[r2SCAN+rVV10] bare C54-TiSi2(001), reaction [C4H9S]* + HfCl4 → Cl* + [C4H9S]HfCl3 at a full inhibitor layer of butanethiol (bound by BuSH → C4H9S* + H*; 5.1 per nm²), 1.57 nm² cell (remark: not checked against measurements; other bonds change too; the slab has a lower form): reaction energy from the separated reactants to the adsorbed products = 0.44 eV, overall reaction energy, separated reactants to separated products = 1.00 eV
[ωB97M-V//PBE0-D3(BJ)] the gas-phase reaction InH2(NHtBu) → InH + tBuNH2 (remark: not checked against measurements): 298 K reaction enthalpy = 25.8 kJ/mol, ΔG_rxn at 298 K and 1 bar = -15 kJ/mol, ΔG_rxn at 500 K and 1 bar = -44 kJ/mol, ΔG_rxn at 700 K and 1 bar = -71 kJ/mol
[rev-vdW-DF2] Al-terminated RuAl(100) slab with one Ge atom substituted for Al in its uppermost atomic plane: z(Ge) − z(top atoms of clean surface) = 0.09 angstrom, displacement Δr of Ge from its nominal lattice site = 0.09 angstrom, distance from the germanium atom to its nearest ruthenium neighbor = 2.49 angstrom, distance from the germanium atom to its nearest aluminum neighbor = 2.93 angstrom, net charge on germanium (Bader partitioning) = 0.02 e, largest host-lattice atomic displacement u_max = 0.03 angstrom
[PBE0-D3(BJ)/SMD//B3LYP-D4] aqueous cleavage of the Si-C bond of Si(OH)3-C2H5 (a cluster model of a low-k film, as made or after a plasma) by OH⁻, 3 additional explicit water molecules, 1 M etchant, associative mechanism (remark: this method missed its lab check; the change with temperature is unreliable): decadic logarithm of the Eyring–Polanyi rate per bond in s⁻¹ at 80 °C with etchant at 1 mol dm⁻³ = -8.8
[r2SCAN ΔSCF on r2SCAN+rVV10 geometries] bare NiSi(010), in the setting Pnma, whose b is the shortest axis, surface Si atom (bonded to 4 Ni, and to O of the adsorbate; 0.1 Å above the adsorbate-free surface's top heavy atom) beside adsorbed atomic O, coverage 0.89 per nm² (remark: its lab check passed, but had no case like this; the thin slab distorts; the surface is metastable, as it has a lower form; a bond of the surface opens): Si 2p3/2 core-level binding energy (CLBE, Fermi-level reference, aligned to one measured peak) = 99.77 eV, Si 2p3/2 binding energy shift relative to the substrate peak = 0.20 eV, initial-state Si 2p3/2 chemical shift referenced to the substrate signal = 0.23 eV, final-state contribution to the Si 2p3/2 core-level shift relative to the substrate peak = -0.03 eV
[DD-PBE0 on HSE06 geometries] monoclinic HfO2 in P2_1/c, No. 14, oxygen vacancy (V_O), charge -2, spin 1, on the O site with 4 Hf at a mean 2.20 Å, about C1 symmetry, nucleus: Hf with 6 O at 2.09 to 2.25 Å, 3.25 Å from the atom with the most spin (remark: the ground state is unsure): Voronoi spin population of the atom = 0.302 electrons
[harmonic transition-state theory on optB88-vdW//rev-vdW-DF2] reaction Ru(dmbd)(CO)3* → Ru(dmbd)(CO)2* + CO* on Ru(0001) precovered with 7.5 NH per nm², 1.59 nm² cell, dmbd: 2,3-dimethylbutadiene (remark: the same calculation in rev-vdW-DF2 missed its lab check on clean surfaces' barriers; may be too fast, as any rise to the separated fragments isn't counted): log10 of the rate constant of the forward reaction in s⁻¹ at 200 °C = 12.3, log10 of the rate constant of the forward reaction in s⁻¹ at 300 °C = 12.6, log10 of the rate constant of the forward reaction in s⁻¹ at 400 °C = 12.8, log10 γ (reaction probability per gas-phase collision with the surface, no blocking by the layer, 300 °C) = 0.0
[ωB97M-V//r2SCAN+rVV10] AlMe adsorbed on hydroxylated α-Al2O3(0001), with 15.3 bridging OH per nm², coverage 0.73 per nm², intact (remark: not checked against measurements; at best metastable, as a reacted form is lower in r2SCAN+rVV10; a bond of the surface opens): adsorbate binding energy Eb (more negative = stronger binding) = -0.78 eV
[HSE06] ZrO2:(Sc,Nb) in the polar Pca2₁ phase, on 12.5% and 12.5% of cation sites respectively, zero stress, single Zr24Sc4Nb4O64 SQS, single domain, axis 1 ∥ long axis, axis 3 ∥ P (fluorite reference) (remark: not checked against measurements): piezoelectric coefficient d33 = -1.8 pm/V, piezoelectric coefficient d31 = -9.0 pm/V, piezoelectric coefficient d32 = -2.7 pm/V, piezoelectric coefficient d15 = -7.0 pm/V, piezoelectric coefficient d24 = 7.6 pm/V, d33,f piezo coefficient of a clamped thin film (c-axis direction) = -4.35 pm/V
[transition-state theory on r2SCAN+rVV10] amorphous SiO2 with 4.1×10¹⁴ OH/cm², reaction O-H* + MoO2Br2 → O-MoO2Br* + HBr at a full inhibitor layer of (dimethylamino)trimethylsilane (bound by SiMe3(NMe2) + H* → SiC3H9* + C2H7N; 2.8 per nm²), 10 Pa gas pressure, 1.45 nm² cell (remark: not checked against measurements; one patch of a glass that a learned potential made; the slab has a lower form; with estimated vibrations): Arrhenius parameter Ea for the rate constant from the adsorbed state at 400 °C = 1.17 eV, log10 A (s⁻¹), reaction from the adsorbed state, 400 °C = 11.9, log10[k(400 °C)/s⁻¹] for the adsorbed precursor state reacting = 3.1, log10 of the backward rate constant (s⁻¹) at 400 °C = 6.3, lg of the reactive collision probability at the surface at 400 °C = -11.5
[ωB97M-V/SMD//B3LYP-D4] the intermediate in the aqueous cleavage of the Si-N bond of Si(NH2)3-N(CH3)2 (a cluster model of SiCN) by HF, 3 further explicit waters, etchant at 1 mol/L, associative path; at this point: adduct: Wiberg bond order (WBO) of the silicon–nitrogen bond to the leaving group = 0.36, intrinsic atomic orbital (IAO) charge on the Si center = 1.76 e, partial charge on the leaving nitrogen from intrinsic atomic orbital analysis = -0.48 e, Wiberg bond index of the newly formed Si–F bond = 0.49
[harmonic transition-state theory on RPBE//rev-vdW-DF2] decomposition of surface-bound MoHO2I to surface-bound MoO2I and hydrogen adatom on Mo(110): log10 of the rate constant of the forward reaction in s⁻¹ at 200 °C = 9.6, log10 of the rate constant of the forward reaction in s⁻¹ at 300 °C = 10.2, log10 of the rate constant of the forward reaction in s⁻¹ at 400 °C = 10.7
[r2SCAN] amorphous In-Ga-Zn oxide (In:Ga:Zn = 4:2:3), O atom (bonded to 2 In, 1 Ga and 1 Zn; 2.93 Å from the defect) at an O vacancy holding two H (charge 0; as two H on metals; the missing O was bonded to 3 In; nearest metals In at 1.9 Å, In at 2.2 Å, In at 2.3 Å, Zn at 2.9 Å and Zn at 3.2 Å) (remark: such values missed their lab check; a learned potential made the glass): electric quadrupole coupling constant C_Q of the O-17 nucleus = 2.54 MHz, EFG asymmetry parameter η = 0.76
[r2SCAN+rVV10] Si(100) 2×1 with both atoms of every dimer bearing one F, etch step F2(g) → F (on a further Si) + F (on a further Si and a further Si), with the surface's Si-Si parted (the first reaction of F2 near the Si-Si back bond of (*Si)SiF3; once the site has reacted with 2 F2), 1.18 nm² surface cell: ZPE correction to E_ads before reaction = 0.02 eV, zero-point vibrational energy correction to the reaction energy, separated reactants to product = 0.06 eV
[r2SCAN+rVV10] non-crystalline As2Se3, reaction As-As + H2O → As-OH + H-As of one molecule with one As-As bond, at one 2.57 Å bond picked for a low transition state and for a low product, with the attacked As bonded to 2 Se and 1 As, and the leaving As to 2 Se and 1 As at angles of 97° and 98° to the bond (remark: a learned potential made the glass): ZPE(pre-reaction complex) − ZPE(free molecule) − ZPE(empty glass) = 0.06 eV, ΔE_ZPE for the reaction (starting from the free gas and the empty glass) = 0.00 eV
[HSE06-D3(BJ)//r2SCAN+rVV10] Cl-passivated Si(001)-(2×1), neutral Bi atom on Si's site, 2.36 nm² surface cell (remark: r2SCAN+rVV10 missed its lab check; its electronic state is in doubt): layer-9-to-layer-6 segregation energy, negative values favour segregation = 0.02 eV, segregation energy from the ninth atomic layer to the top atomic layer, with that site's Cl gone to the gas as ½ Cl2 (negative if favourable) = -0.09 eV
[PBE0-D3(BJ)//ωB97X-D3(BJ)] the gas-phase ion-pair formation e⁻ + ZrO(OH)2 → ZrO(OH)⁺ + OH⁻ + e⁻ (remark: not checked against measurements): thermochemical onset at 0 K = 10.21 eV
[ωB97X-D3(BJ)] product complex of the gas-phase reaction MoH2Cp2 + Si(OSiH3)3 → MoHCp2 + SiH(OSiH3)3, doublet; second reactant: a molecular model of an E′ centre, which is a threefold Si with an unpaired electron; surface modeled: silica: Mo-H internuclear distance for the bond broken in going from reactants to products = 3.67 angstrom, Mayer bond order of the Mo–H bond broken in the reaction = 0.00, Si–H distance (bond formed in the reaction) = 1.47 angstrom, Si-H MBO (bond formed on reaction) = 0.98
[DD-PBE0 on HSE06 geometries] zinc-blende InP in F-43m, vacancy of In, charge -1, spin 1, about C2v symmetry, nucleus: P with 3 In at 2.56 Å, with the most spin, mean of 2 alike (remark: a lower, rearranged state exists; the ground state is unsure; the isotropic part lacks core polarization): ³¹P Fermi contact hyperfine constant = 119 MHz, ³¹P anisotropic hyperfine coupling constant b (A∥ = a + 2b) = 107 MHz
[rev-vdW-DF2] Nb(CH3NCH2)(N(CH3)2)4 adsorbed on Si-terminated NbSi2(10-12): longest carbon-nitrogen bond length in the adsorbate = 1.48 angstrom
[r2SCAN+rVV10] MFM capacitor at V = 0 (film: Pca21 Hf0.5Zr0.5O2 (001), both electrodes: W (110)), 8 cation planes thick, ordered alloy, bcc W strained to fit the film, abrupt single-domain model, polarization counted from cubic fluorite, with 1/2 O added and 1/2 H added for each outermost cation at its top interface, polarized away from the top interface, planes counted from the interface that the polarization points away from (remark: not checked against measurements): DOS(EF) of cation plane 7 = 0.0089 per eV per cation, DOS(EF) of cation plane 8 = 0.23 per eV per cation
[r2SCAN ΔSCF on r2SCAN+rVV10 geometries] F/AlN(0001) at θ = 0.75 F per surface Al, surface Al atom (bonded to 3 N, and to Cl of the adsorbate; 1.7 Å below the adsorbate-free surface's top heavy atom) beside reacted AlCl3 (split into AlCl2 (on Al and F) and Cl (on Al)), adsorbate coverage of 1.00 per nm² (remark: its lab check passed, but had no case like this; the slab has an unscreened polarization field; other products may be lower): final-state contribution to the Al 2p3/2 core-level shift relative to the substrate peak = 0.14 eV
[r2SCAN-D4//rev-vdW-DF2] GeF4 crystal, molecular crystal, SG I-43m, 1 f.u./primitive cell (remark: the same calculation in rev-vdW-DF2 missed its lab check on differences between like compounds): sublimation energy excluding zero-point and thermal contributions = 49.4 kJ/mol, Δ_subH at 298 K = 44.5 kJ/mol, D4 dispersion correction to the static sublimation energy = 16.1 kJ/mol
[RPBE//rev-vdW-DF2] elementary step MoO(HCl)NCl* → MoONCl* + HCl* on the Mo/N termination of β-Mo2N(001) (remark: a bond is so stretched that an adsorbate may be little more than its pieces): activation energy from the adsorbed reactant = 0.20 eV